Computed values

ordered Hf$_{0.5}$Zr$_{0.5}$ (P-6m2, hexagonal) | DFT-PBEsol | density of states within about 0.4 eV of the Fermi level: 1.024 states/eV per atom